Calculated properties

The (110) surface of HfIrCoIn (F-43m) (4.5 Å film) was studied in HSE06 hybrid DFT (remark: doubtful: it includes the strain energy of another functional's geometry), where its surface energy σ equals 1.89 J/m^2.

Within r2SCAN meta-GGA, B2Hf2Mn (P4/mbm) is found to have a lattice parameter a of 6.070 Å and a length of lattice vector c of 3.337 Å.

Co4NiPd (P3m1) was studied in PET-OMat-S (machine-learned potential), where its incompressibility equals 180 GPa.

Zr4NiS8 (C2/m) was studied in r2SCAN meta-GGA, where its E_form equals -1.65 eV/atom.

Within DFT (PBEsol), a neutral Ga monovacancy (V_Ga) in a sheet of AlGaSe3 (30-atom cell) (remark: doubtful) is found to have a work function φ of 5.29 eV.

Within HSE06 hybrid DFT, the NbNi2Pt6(001) surface (C2/m) (11.5 Å film) is found to have a calculated band-gap energy of 0.00 eV.

Within DFT (PBEsol), the LaMg2Zn2(100) surface (I4/mmm) (6.5 Å film) is found to have an average DOS within approximately ±0.2 eV of the Fermi level of 0.907 states/eV per atom.

Within r2SCAN meta-GGA, a neutral Ru-on-Nb antisite in Y3NbRu4 (P4/mmm) (32-atom cell) is found to have a mean radial shift ⟨Δr⟩ of the defect's first neighbours (negative if inward) of 0.034 Å and a maximum host-atom displacement of 0.137 Å.

Within DFT (PBEsol), the Cu2V(110) surface (I4/mmm) (8.8 Å film) is found to have a work function φ of 4.44 eV.

Within DFT (PBEsol), Cl2Cs2F2Pb (I4/mmm) is found to have a minimum optical phonon frequency ω_min at the Γ point (imaginary modes negative) of 36.33 cm-1.

the HfIrMnRh(110) surface (F-43m) (6.6 Å film) was studied in r2SCAN meta-GGA, where its average DOS within approximately ±0.2 eV of the Fermi level equals 0.585 states/eV per atom and its highest spin moment of any atom equals 4.045 μB.

Within SevenNet-l3i5 (machine-learned potential), potassium hexafluorohafnate (P-62m) is found to have an E_form of -3.44 eV/atom.

A neutral Sn monovacancy (V_Sn) in Sn3Sr2Zn6 (P31m) (33-atom cell) was studied in DFT (PBEsol), where its mean radial shift ⟨Δr⟩ of the defect's first neighbours (negative if inward) equals -0.540 Å and its maximum host-atom displacement equals 1.962 Å.

Within r2SCAN meta-GGA, a neutral Pb vacancy (site 1 of 3) in Pb5Se3Te2 (Immm) (30-atom cell) is found to have a mean radial shift ⟨Δr⟩ of the defect's first neighbours (negative if inward) of 0.062 Å and a maximum host-atom displacement of 0.163 Å.

Within r2SCAN+D3(BJ)-ATM, CaPd4Ga6 (P-6m2) is found to have an E_form of -0.61 eV/atom.

Within DFT (PBEsol), PtPd2Ag3 (P-3m1) is found to have a VRH shear modulus G of 49.53 GPa, an isotropic Young's modulus in the Voigt–Reuss–Hill (VRH) scheme of 135.3 GPa, an elastic constant C11 of 259.1 GPa, an elastic constant C12 of 130.9 GPa, an elastic constant C13 of 117.9 GPa and an elastic constant C33 of 262.6 GPa.